PBEsol ΔSCF on r²SCAN+rVV10 geometries gives a surface Hf atom (bonded to 5 O, and to Br of the adsorbate; 1.7 Å below the adsorbate-free surface's top heavy atom) beside reacted HBr (split into Br (on Hf) and H (on O)) on bare amorphous HfO2 (coverage 0.84 per nm²) (remark: its lab check passed, but had no case like this; one small patch, and a learned potential made the glass; other products may be lower; less sure for a transition metal in a compound) a XPS chemical shift of Hf 4f7/2 from the substrate component of 0.24 eV.